Computed values

tetragonal InMgCa (100) surface (space group P4/nmm, #129), 4.4 Å film / PBEsol / calculated band gap Eg: 0.00 eV
CdInSbS (space group R3m), (11-20) surface, 8.8 Å film / HSE06 / VBM depth below vacuum: 5.48 eV